| formula | case | functional | remark | result |
|---|---|---|---|---|
| gas-phase reaction FeI2 → FeI + I | - | PBE0-D3(BJ) | a ground state's spin is unsure | bond dissociation energy at 298 K (as an enthalpy) 332.1 kJ mol⁻¹; ΔrS(298 K, 1 bar) 123 J/(mol K) |
| (2×2)-O_hcp/Ru(0001) at θ_O = 0.25 | surface O atom (bonded to 3 Ru, and to Mo of the adsorbate; 0.1 Å above the adsorbate-free surface's top heavy atom) beside reacted MoOCl4 (split into Cl3MoO (on O and Ru) and Cl (on Ru)), coverage 0.99 × 10¹⁴ cm⁻² | RPBE ΔSCF on r2SCAN+rVV10 geometries | its lab check passed, but had no case like this; other products may be lower | O 1s core-level binding energy (CLBE, Fermi-level reference, aligned to one measured peak) 530.40 eV |
| hydroxylated (101) face of α-cristobalite (SiO2) bearing 4.9 Q³ silanols per nm² | etch step (*O)3Zr(OH) + HF(g) + H2O(g) → (*O)3ZrF + H2O(g) + H2O(g) (HF replacing OH, with H2O as the proton's relay; Zr in place of the reacting Si atom), periodic slab with a lateral area of 1.63 nm² | HSE06-D3(BJ)//r2SCAN+rVV10 | not checked against measurements; a lower adsorbed state, with the proton already passed, may exist | pre-reaction coadsorption energy of the two molecules (negative values indicate binding) -1.23 eV |
| unsupported 8-cation-layer (110) slab cleaved from ferroelectric o-ZrO2 (Pca21) | P ∥ c, 1 × (O → NH) per face, 37 Å² cell | HSE06 on r2SCAN+rVV10 geometries | not checked against measurements | surface energy (mean of both faces, relative to the crystal and free NH3 and H2O at 0 K) 2.01 J/m^2; E_form referenced to monoclinic P21/c bulk and free molecular NH3 and H2O at 0 K 645.6 meV per cation; energy of the parent bulk crystal relative to the bulk monoclinic (P21/c) phase 62.7 meV per cation; reaction energy ΔE per replacement of O with NH on the pristine film, consuming NH3 and releasing H2O (negative if favourable) 1.115 eV |
| In0.5Ga0.5P(110) surface without adsorbates | reaction PH3(g) → PH2* + H* (dissociative adsorption; PH2 goes to the Ga atom and H to the P atom) at two bonded surface atoms (bare Ga and bare P), 1.36 nm² slab cell | RPBE//r2SCAN+rVV10 | not checked against measurements; one random arrangement of the alloy | adsorption energy prior to reaction, negative for binding -0.19 eV; reaction energy ΔE, separated reactants → product -0.21 eV |
| a-In-Ga-O (cation ratio In:Ga = 1:5) | O atom (neighbours Ga at 1.84 Å (which has 4 O), Ga at 1.85 Å (5 O), Ga at 1.95 Å (5 O)), undefected host, quenched structure no. 2 | r2SCAN | not checked against measurements; a learned potential made the glass | initial-state O 1s core-level shift (CLS) from the mean O binding energy in the defect-free film 0.33 eV |
| amorphous Si2N2O slab bearing NH2 (1.7 nm⁻²), OH (3.4 nm⁻²) and NH (3.4 nm⁻²) | reaction N-H* + Si2H6 → N-SiH3* + SiH4, lateral cell area: 1.18 nm² | r2SCAN+rVV10 | one patch of a glass that a learned potential made; the slab has a lower form | q_Bader of the reacting N atom at the transition state -1.76 e; q_Bader of the reacting H atom at the transition state 0.45 e |
| gas-phase formation of AlH(CH3)I and SiH2ICH3 from AlH(CH3)2 and SiH2I2 via ligand exchange | - | PW6B95-D3(BJ)//ωB97X-D3(BJ) | not checked against measurements | ΔH‡ (298 K, singlet path, vs. separated reactants) 58.8 kJ mol⁻¹ |
| Langmuir–Hinshelwood step Al(CH3)3Cl* + MoO2Cl* → Al(CH3)2Cl* + MoO2(CH3)Cl* on Mo(111) | - | r2SCAN+rVV10//rev-vdW-DF2 | the same calculation in rev-vdW-DF2 missed its lab check; close to its periodic image, so may depend on the cell's size; the barrier may be far too high, as the path may not begin at the reactant's lowest pose; only an estimate, as no saddle converged; further bonds break past the saddle | E_a relative to separately adsorbed reactants 1.00 eV |
| amorphous In-Ga-Zn-O (In:Ga:Zn = 2:2:1) | Ga atom (bonded to 4 O; 2.39 Å from the defect) at interstitial H (charge -1; as a hydroxyl; nearest metals Zn at 2.3 Å, Ga at 2.4 Å, Ga at 2.4 Å, In at 2.8 Å and In at 2.9 Å) | r2SCAN | not checked against measurements; a learned potential made the glass; it may ionize in a larger cell; metals trap two of the electrons, and in HSE06 such forms are almost never as stable as charge +1; without the cell's charged background, about 0.2 eV higher per unit of positive charge; with the core hole its sign may differ | initial-state Ga 1s core-level shift (CLS) from the mean Ga binding energy in the defect-free film -0.10 eV; initial-state ΔBE(Ga 1s) vs. the same atom without the defect -0.25 eV |
| amorphous In-Ga-Zn-O (In:Ga:Zn = 3:2:1) | Ga atom (bonded to 4 O at 1.78 to 1.91 Å), undefected host, quenched structure no. 2 | LAK on r2SCAN geometries | such values missed their lab check; a learned potential made the glass | ⁷¹Ga C_Q -24.8 MHz |
| substitutional Cr on the Hf site in freestanding 1T-HfSe2 monolayer | - | HSE06 | the spin is unsure; may be a broken-symmetry spin state; a carrier spreads over the cell; such sites, shapes and spins missed their lab check | total magnetic moment (spin only) in charge state 0 2 μ_B |
| hydroxylated monoclinic HfO2(-111), with 2.3 terminal OH and 2.3 bridging OH per nm² | recoil ejection of OH from the surface, OH launched as a whole along the outward normal, its O having 1 bond to surface Hf and lying 0.57 Å below the outermost atom, 1.31 nm² surface cell, T = 0 K | HSE06 on r2SCAN geometries | not checked against measurements | frozen-fragment dissociation energy for loss of neutral OH 5.86 eV |
| B-Ta2O5 | phosphorus in an interstitial position | r2SCAN with HSE06 band edges | a lower state may be missing; a charge may not be stable; a further charge may be stable | minimum stable charge state -3 e |
| substitutional H on an O site in amorphous gallium zinc oxide (Ga/Zn = 1/5) | Fermi level at the conduction band minimum (CBM), statistics over 20 possible electron trap sites | HSE06 (relaxed in HSE06) | a learned potential made the glass; not checked against measurements | fraction of sites with thermodynamically stable charge state +1 100 % |
| O(ads) on bare Ta(110), atomic adsorption | coverage of 0.81 × 10¹⁴ cm⁻² | RPBE | - | minimum O-Ta distance between adsorbate O and surface Ta 2.06 Å |